Computed values

Crystal & Symmetry & Functional & Result & measured \\
\hline
FeMnLaO6 & P312 & r²SCAN+U & ΔEf -2.2 eV atom⁻¹ & - \\
AlSrBaF7 & P4/nmm & r2SCAN & ε_misfit on Si(001) (best match with symmetry retained) 2.9 %; misfit strain ε on Si(001) (optimal simple match with symmetry preserved) 2.9 %; epitaxial strain on Si(001) (best simple match) 2.9 % & - \\
Sr3MoON3F & R3m & r2SCAN & cell volume per atom 16 Å³/atom & - \\
MnNdSiF & P4/nmm & r2SCAN & ΔEf -1.9 eV atom⁻¹ & - \\
L10 PdMn & P4/mmm & r2SCAN & minimal coincident interface area (MCIA) with Si(111) at 2% tolerance 77 Å²; epitaxial strain on Si(111) (best simple match) 6.2 % & - \\
SrCsP & P4/nmm & r2SCAN & magnetic moment per atom 0.0 Bohr magnetons per atom & - \\
manganese(II) oxide (MnO) & P42/mnm & PBE+U & ΔEf -2.0 eV atom⁻¹ & MnO (Fm-3m): formation enthalpy = -93 kcal/mol, or -2.02 eV/atom (298 K) \\
lithium iron(III) oxide (LiFeO2) & P-4n2 & r²SCAN+U & mass per unit volume 4.40 g/cm3; E_hull (compound itself excluded from the hull) 93 meV/atom & LiFeO2 (cubic, Fm-3m): density = 4.368 g/cm³ (single crystal) \\
MnLaSbO & P4/nmm & PBE & mass per unit volume 6.46 g/cm3; E_hull (compound itself excluded from the hull) -14 meV/atom; atomisation energy per atom 5.19 eV atom⁻¹ & - \\
half-Heusler PdMnTe & - & r2SCAN & ε_misfit on Fe(001) (best match with symmetry retained) 9.3 %; minimal coincident interface area (MCIA) with Fe(001) at 2% tolerance 41 Å²; epitaxial strain on Fe(001) (best simple match) 9.3 % & - \\
BaAl2O4 & I-4 & HSE06 & calculated minimum vertical gap between the valence and conduction bands 5.86 eV & BaAl2O4 (P63): band gap = 5.8 eV (approximate) \\
CsCl-type cobalt monosilicide & - & r2SCAN & ΔEf -0.3 eV atom⁻¹ & CoSi (FeSi type, P213): formation enthalpy = -24 kcal/mol, or -0.52 eV/atom \\